Calculated properties

Ti2CoO4 [Fd-3m]
functional: MACE-MPA-0 (machine-learned potential)
frequency of the lowest Γ-point optical mode (negative values denote imaginary frequencies): 125.1 cm-1

WTaO5 [C2/c]
functional: GGA-PBEsol
heat of formation: -2.35 eV per atom

MgLa2CoC [P4/mmm]
functional: MACE-MPA-0 (machine-learned potential)
C44: 27.22 GPa
Poisson's ratio (Voigt–Reuss–Hill average): 0.313
polycrystalline longitudinal sound velocity: 4.321 km/s
v_t (polycrystal): 2.253 km/s
Debye temperature Θ_D from the average sound velocity: 268.4 K

SnLi2Te3 [Imm2]
functional: r²SCAN
calculated energy band gap: 0.68 eV